Calculations on Ge3Si3N8 (space group Imm2, orthorhombic) (biaxial ε_∥ = +1%, (001) plane) with GLLB-SC yield a harmonic average of the effective mass of holes over crystal directions of 0.913 m₀.
Calculations on InGa2AlAs4 (indium gallium aluminum arsenide) (space group Cm, monoclinic) (under uniaxial strain of -1.5% in the [001] direction) with LDA yield a maximum distance from As to its first-shell neighbors of 2.599 angstrom and an average transverse strain of 0.405 %.
Calculations on W2Pt (space group Fm-3m) (on the lattice of W2Ni) with r2SCAN+rVV10 yield a N(E) within ~0.2 eV of E_F of 0.864 states/eV per atom and a mean magnitude of the group velocity on the Fermi surface of 5.680 10⁵ m/s.
With r2SCAN+D3(BJ), we obtain for In2Ga2N3As (space group P3m1, trigonal) (under 1 GPa pressure) a volume per atom of 15.9 Å³ per atom.